SevenNet-l3i5 (machine-learned potential) predicts that GaNi2Hf2Sb in I-42d, No. 122 has a bulk modulus B0 of 137 GPa.

PET-OMat-S (machine-learned potential) gives La2NiGaSi2 in Imm2 a bulk modulus B0 of 82 GPa.

r2SCAN+rVV10 predicts that Si4SeS in P-1 has a bulk modulus B0 of 40 GPa.

SevenNet-0 (machine-learned potential) gives AgZr2Hf in P4/mmm, No. 123 (remark: doubtful: it relaxed to a cell whose proportions differ from the given one's by over 8%) a bulk modulus B0 of 104 GPa.

MEAM (force field) predicts that Ni8Co3Fe in P-31m, No. 162 has a bulk modulus B0 of 201 GPa.

DFT (PBEsol) predicts that Zn5Mg2O7 in Immm, No. 71 has a bulk modulus B0 of 178 GPa.

DFT (PBEsol) predicts that Ca3Pd4Bi2 in C2/m has a bulk modulus B0 of 62 GPa.

r2SCAN meta-GGA gives ordered CsMg0.5Cd0.5Sb0.5As0.5 in I212121, No. 24 a bulk modulus B0 of 20 GPa.

MACE-MPA-0 (machine-learned potential) predicts that Cu5Ag2 in R-3m, No. 166 has a bulk modulus B0 of 113 GPa.

PET-MAD-S 1.6 (machine-learned potential) predicts that AlZn2PtY4 in R-3m, No. 166 has a bulk modulus B0 of 70 GPa.

N12 gives ordered Cs0.5Rb1.5PdH2 in Amm2, No. 38 a bulk modulus B0 of 12 GPa.

PET-OMat-S (machine-learned potential) gives Ga3SiCN3 in Pm, No. 6 a bulk modulus B0 of 175 GPa.